Computed values

hexagonal perovskite Nb4Ba5O15 was studied in G0W0@r2SCAN, before the exciton, where its computed G0W0 band gap without excitonic effects equals 4.50 eV.
Within G0W0@r2SCAN, before the exciton, ordered RbMgAs0.5P0.5 (space group P4mm) is found to have a computed G0W0 band gap without excitonic effects of 2.62 eV.
ilmenite-type TiZnO3 was studied in G0W0@r2SCAN, before the exciton, where its computed G0W0 band gap without excitonic effects equals 5.04 eV.
SrAs2O6 (space group P-31m) was studied in G0W0@r2SCAN, before the exciton, where its computed G0W0 band gap without excitonic effects equals 6.55 eV.